With PW91, we obtain for Ba2 O6 Ti1 Zr1 (P4/mmm, No. 123) (external pressure of 2 GPa) an average volume per atom of 14 Å^3/atom.
With PBEsol, we obtain for Ge1 O8 Si1 Zn4 (I4̄, No. 82) (remark: doubtful) a harmonic average of the effective mass of holes over crystal directions of 3.056 m₀.
Calculations on sodium ferrite (R3̄m, No. 166) (uniaxial [0001] strain of -0.8%) with PBEsol yield a near-Fermi-level density of states (DOS, window half-width ≈ 0.2 eV) of 0.796 states/eV per atom, an avg. Fermi velocity v_F of 0.546 10⁵ m/s, a spin polarization ratio near the Fermi energy of -100 % and a maximum site-projected spin moment of 0.931 Bohr magnetons. In experiments on unstrained NaFeO2 (β, Pna21), the ordered moment is 4.2 μB (for Fe, 290 K).
With PBEsol, we obtain for MnFePtPd (Pmmm) an average volume per atom of 14 Å^3/atom.
Calculations on Cu1 F12 Ni3 Rb2 (R3̄m, No. 166) with PBE+U yield an average volume per atom of 15 Å^3/atom.
Calculations on ordered Sn₀.₅Si₀.₅O₂ (Cmmm, No. 65) ((001) biaxial strain, ε_∥ = +1.5%, ε_⊥ = 0) with PBEsol+D3(BJ) yield a calculated smallest valence-to-conduction band gap at the same k-point of 1.411 eV.
With PBEsol, we obtain for GeSi3 (P-6m2) (+1.5% biaxial strain in the (11-20) plane) an out-of-plane strain normal to (112̄0) of -0.665 %.
With PBE, we obtain for ordered Sr₀.₅Ca₀.₅F₂ (R3̄m, No. 166) ((0001) in-plane biaxial strain of +3%) a frequency of the lowest Γ-point optical mode (negative values denote imaginary frequencies) of 111.5 cm⁻¹.
Calculations on vacancy-ordered double perovskite potassium hexabromostannate (Fm3̄m, No. 225) (in the unit cell of K₂SeBr₆) with HSE06@PBE yield a calculated smallest valence-to-conduction band gap at the same k-point of 2.105 eV.
With SevenNet-0 (machine-learned potential), we obtain for Mo1 N2 Ti1 (R3̄m, No. 166) a formation enthalpy of -1.1 eV/atom.
With PBEsol, we obtain for a 2D slab of Hf1 Se3 Te1 Ti1 (remark: doubtful) a WF of 5.1 eV.
Calculations on Mo2 O12 Sr4 V1 (P1̄, No. 2) with r2SCAN yield a maximum site-projected spin moment of 0.950 Bohr magnetons.
With LDA, we obtain for wurtzite GaN (P63mc) a calculated energy gap of 2.1 eV. Measurements on GaN (P63mc) find a band gap of 3.4 eV (wurtzite, at Γ).
Calculations on Nb2S5 (I4/mmm) (at 4 GPa) with LDA yield a calculated energy gap of 0.0 eV.
Calculations on HfZr4CN4 (R-3m) (+1% biaxial strain in the (11-20) plane) with MACE-MPA-0 (machine-learned potential) yield an E_strain of 3.721 meV/atom and a mean in-plane normal stress in the tension-positive convention of 4.789 GPa.
Calculations on In3GaSe4 (Pm) with HSE06@PBE yield a calculated smallest valence-to-conduction band gap at the same k-point of 0.951 eV.
Calculations on Cl3 Ni3 P3 Te1 (R3, No. 146) with LDA yield an average volume per atom of 19 Å^3/atom.
Calculations on ordered Hf₀.₅Zr₀.₅O₂ (P4̄m2, No. 115) ((001) in-plane biaxial strain of -1.5%) with r2SCAN (remark: without LO-TO splitting) yield a highest-frequency Γ mode without LO–TO splitting of 699 cm⁻¹.
Calculations on Mo3 S4 Se4 Sn1 (Pmm2, No. 25) ((010) in-plane biaxial strain of -0.75%) with PBE+D3(BJ) yield an a-axis lattice constant of 3.219 angstrom, a b-axis length of 12.43 angstrom, a c of 5.916 angstrom, a mass density of 5.969 g/cm^3, a mean nearest-neighbour (NN) spacing of 2.468 angstrom and a min. Se–1NN distance of 2.532 angstrom.
With SCAN, we obtain for Ge1 Ni2 Si1 Ti2 (P2₁/m, No. 11) ((010) in-plane biaxial strain of +0.5%) (remark: doubtful: the average over energy may be far from the value at the Fermi level itself, and can even change the other way) a near-Fermi-level density of states (DOS, window half-width ≈ 0.4 eV) of 0.485 states/eV per atom.
With MACE-MPA-0 (machine-learned potential), we obtain for a 2D slab of C2 Co1 N2 S2 (uniaxial strain ε_yy = +3%, y in-plane and ⊥ shortest lattice vector) a frequency of the lowest Γ-point optical mode (negative values denote imaginary frequencies) of 155.9 cm⁻¹.
With PBE, we obtain for Ba2 Ga1 O6 Ta1 (P4/mmm, No. 123) a static ε_r of 83.
Calculations on B2 K3 Nb3 O12 (P31m, No. 157) ((0001) in-plane biaxial strain of +1.6%) with PBEsol (remark: doubtful) yield a harmonic average of the effective mass of holes over crystal directions of 2.077 m₀ and an E_strain of 6.721 meV/atom.
Calculations on C7 Si5 (Amm2, No. 38) (external pressure of 2 GPa) with LDA yield a calculated energy gap of 0.0 eV.
Calculations on Ge5 Si1 (P3m1, No. 156) with MACE-MPA-0 (machine-learned potential) (remark: without LO-TO splitting) yield a highest-frequency Γ mode without LO–TO splitting of 346 cm⁻¹.
With PBE+D3(BJ), we obtain for Hf3Te4 (R-3m) (+1.5% biaxial strain in the (0001) plane, other dimensions held) a near-Fermi-level density of states (DOS, window half-width ≈ 0.2 eV) of 0.776 states/eV per atom and a mean in-plane normal stress in the tension-positive convention of 1.514 GPa.
With PBEsol+D3, we obtain for Cs2Pb2Cl3Br3 (P-4m2) (remark: doubtful: it includes the strain energy of another functional's geometry) a formation enthalpy of -1.7 eV/atom.
Calculations on ordered Al₀.₅Ga₀.₅N (P4/mmm, No. 123) with HSE06@PBE yield a calculated energy gap of 2.4 eV.
Calculations on ordered In₀.₅Sc₀.₅N (R3m, No. 160) with r2SCAN yield an effective mass of electrons of 0.22 m₀.
Calculations on H2 K1 La1 (P3̄m1, No. 164) with PW91 (remark: doubtful) yield a near-Fermi-level density of states (DOS, window half-width ≈ 0.2 eV) of 0.284 states/eV per atom.
With r2SCAN, we obtain for Ga1 O6 Sc3 (R3, No. 146) ((112̄0) biaxial strain, ε_∥ = +3%, ε_⊥ = 0) a mean nearest-neighbour (NN) spacing of 2.045 angstrom, a min. Sc–1NN distance of 2.064 angstrom and a largest Sc–ligand distance in the first coordination shell of 2.283 angstrom.
With PBEsol, we obtain for CsSnI2Br perovskite (P4/mmm) (+1% uniaxial strain along [100]) an average volume per atom of 44 Å^3/atom.